Calculated properties

DFT (PBEsol) predicts that KYNiCl6 (space group P312, No. 149) has a D_calc of 2.652 g/cm3, a ⟨dNN⟩ of 2.493 angstrom, a unit-cell parameter a of 6.465 angstrom, a lattice parameter c of 6.908 angstrom and a mean distance d_avg of the 6 nearest atoms from the Ni site of 2.385 angstrom. rVV10 predicts that TaW3Se5Te3 (space group P3m1) has a D_calc of 8.825 g/cm3, a ⟨dNN⟩ of 2.649 angstrom, a unit-cell parameter a of 3.495 angstrom, a lattice parameter c of 26.86 angstrom and a mean distance d_avg of the 6 nearest atoms from the Ta site of 2.715 angstrom. r2SCAN meta-GGA predicts that LiAgHgSnS3Te (space group Cm, No. 8) has a D_calc of 5.220 g/cm3, a ⟨dNN⟩ of 2.468 angstrom, a unit-cell parameter a of 11.90 angstrom, a unit-cell parameter b of 8.487 angstrom, a lattice parameter c of 8.286 angstrom and a β angle of the conventional unit cell of 90.33 deg. r2SCAN meta-GGA gives B2Al5As4Bi3 (space group R3m) a D_calc of 5.399 g/cm3, a ⟨dNN⟩ of 2.431 angstrom, a unit-cell parameter a of 4.047 angstrom, a lattice parameter c of 70.47 angstrom and a mean distance d_avg of the 4 nearest atoms from the Bi site of 2.557 angstrom. r2SCAN meta-GGA gives Y2Ru2Ga3 (space group C2/m, No. 12) a D_calc of 7.473 g/cm3, a ⟨dNN⟩ of 2.637 angstrom, a unit-cell parameter a of 9.990 angstrom, a unit-cell parameter b of 4.022 angstrom, a lattice parameter c of 7.125 angstrom and a β angle of the conventional unit cell of 113.8 deg. r2SCAN meta-GGA gives Rh4CuZnGa2 (space group I4mm, No. 107) a D_calc of 10.64 g/cm3, a ⟨dNN⟩ of 2.570 angstrom, a unit-cell parameter a of 5.965 angstrom and a lattice parameter c of 11.93 angstrom. DFT (PBEsol) predicts that YMnGe2 (space group Cmcm, No. 63) (remark: not the ground state) has a D_calc of 6.527 g/cm3, a ⟨dNN⟩ of 2.501 angstrom, a unit-cell parameter a of 4.223 angstrom, a unit-cell parameter b of 15.82 angstrom, a lattice parameter c of 4.403 angstrom and a mean distance d_avg of the 5 nearest atoms from the Mn site of 2.350 angstrom. DFT (PBEsol) gives ScCd2Zn (space group Fm-3m, No. 225) a D_calc of 7.439 g/cm3, a ⟨dNN⟩ of 2.896 angstrom, a unit-cell parameter a of 6.689 angstrom and a mean distance d_avg of the 8 nearest atoms from the Cd site of 2.896 angstrom. r2SCAN meta-GGA gives LaGa2Si2 (space group P-3m1, No. 164) a D_calc of 5.104 g/cm3, a unit-cell parameter a of 4.298 angstrom and a lattice parameter c of 6.804 angstrom. r2SCAN+rVV10 gives MgSn2I6 (space group C2/m, No. 12) a D_calc of 4.834 g/cm3, a ⟨dNN⟩ of 3.029 angstrom, a unit-cell parameter a of 18.80 angstrom, a unit-cell parameter b of 4.347 angstrom, a lattice parameter c of 8.779 angstrom and a β angle of the conventional unit cell of 101.5 deg. DFT (PBEsol) predicts that NpBr4 (neptunium tetrabromide) (space group I41/amd, No. 141) has a D_calc of 6.214 g/cm3, a ⟨dNN⟩ of 2.771 angstrom, a unit-cell parameter a of 8.672 angstrom, a lattice parameter c of 7.912 angstrom and a mean distance d_avg of the 4 nearest atoms from the Br site of 3.075 angstrom. r2SCAN meta-GGA predicts that ZrNb2SiC4 (space group P3m1, No. 156) has a D_calc of 5.326 g/cm3, a ⟨dNN⟩ of 2.012 angstrom, a unit-cell parameter a of 3.401 angstrom, a lattice parameter c of 10.99 angstrom and a mean first-shell distance at the Nb site of 2.070 angstrom. r2SCAN+rVV10 predicts that Sr2ZnO2Cl2 (space group C2/m, No. 12) has a D_calc of 4.064 g/cm3, a ⟨dNN⟩ of 2.320 angstrom, a unit-cell parameter a of 11.38 angstrom, a unit-cell parameter b of 3.903 angstrom, a lattice parameter c of 7.419 angstrom and a β angle of the conventional unit cell of 121.6 deg. r2SCAN+D3(BJ) gives ReMo3SSe7 (space group Pm, No. 6) a D_calc of 7.296 g/cm3, a ⟨dNN⟩ of 2.481 angstrom, a unit-cell parameter a of 5.715 angstrom, a unit-cell parameter b of 3.273 angstrom, a lattice parameter c of 12.88 angstrom and a β angle of the conventional unit cell of 90.09 deg. r2SCAN meta-GGA gives La2PdZnP2O2 (space group P-4m2) a D_calc of 6.314 g/cm3, a ⟨dNN⟩ of 2.408 angstrom, a unit-cell parameter a of 4.070 angstrom, a lattice parameter c of 8.631 angstrom and a mean distance d_avg of the 4 nearest atoms from the P site of 2.441 angstrom. r2SCAN meta-GGA gives Ta5V3N8 (space group Amm2, No. 38) a D_calc of 12.28 g/cm3, a ⟨dNN⟩ of 2.141 angstrom, a unit-cell parameter a of 5.453 angstrom, a unit-cell parameter b of 5.797 angstrom, a lattice parameter c of 10.01 angstrom and a mean distance d_avg of the 6 nearest atoms from the V site of 2.148 angstrom. rVV10 gives As2TeSeBr2 (space group Cm, No. 8) a D_calc of 5.011 g/cm3, a ⟨dNN⟩ of 2.727 angstrom, a unit-cell parameter a of 12.59 angstrom, a unit-cell parameter b of 7.842 angstrom, a lattice parameter c of 9.283 angstrom and a β angle of the conventional unit cell of 131.7 deg. HSE06 hybrid DFT predicts that Li5PTe (space group P4/mmm) has a D_calc of 2.714 g/cm3, a ⟨dNN⟩ of 2.663 angstrom, a unit-cell parameter a of 4.279 angstrom, a lattice parameter c of 6.457 angstrom and a mean distance d_avg of the 8 nearest atoms from the Te site of 2.705 angstrom. r2SCAN meta-GGA gives Sr2CaSn3O9 (space group Pm, No. 6) a D_calc of 6.099 g/cm3, a ⟨dNN⟩ of 2.136 angstrom, a unit-cell parameter a of 5.654 angstrom, a unit-cell parameter b of 24.10 angstrom, a lattice parameter c of 5.718 angstrom and a β angle of the conventional unit cell of 90.05 deg. r2SCAN meta-GGA predicts that MgZrNi2 (space group P4/mmm, No. 123) (P4/mmm atomic arrangement with 67% mixed pairs) has a D_calc of 6.427 g/cm3 and a ⟨dNN⟩ of 2.694 angstrom. r2SCAN meta-GGA gives TaNb2TiCo8 (space group P3m1, No. 156) (remark: doubtful) a D_calc of 9.569 g/cm3, a ⟨dNN⟩ of 2.487 angstrom, a unit-cell parameter a of 4.779 angstrom, a lattice parameter c of 7.773 angstrom and a mean distance d_avg of the 16 nearest atoms from the Ti site of 2.822 angstrom. r2SCAN meta-GGA predicts that ScZr4TiGe4 (space group P4/m, No. 83) has a D_calc of 6.534 g/cm3, a ⟨dNN⟩ of 2.709 angstrom, a unit-cell parameter a of 7.075 angstrom, a lattice parameter c of 3.799 angstrom and a mean distance d_avg of the 9 nearest atoms from the Ge site of 2.794 angstrom. DFT (PBEsol) predicts that CaMgAl2O5 (space group Cm, No. 8) has a D_calc of 3.447 g/cm3, a ⟨dNN⟩ of 1.880 angstrom, a unit-cell parameter a of 7.427 angstrom, a unit-cell parameter b of 13.77 angstrom, a lattice parameter c of 5.217 angstrom and a β angle of the conventional unit cell of 134.2 deg. r2SCAN meta-GGA gives Ge4P5N3 (space group R3, No. 146) a D_calc of 4.789 g/cm3, a ⟨dNN⟩ of 1.935 angstrom, a unit-cell parameter a of 7.864 angstrom, a lattice parameter c of 9.465 angstrom and a mean distance d_avg of the 6 nearest atoms from the Ge site of 2.372 angstrom.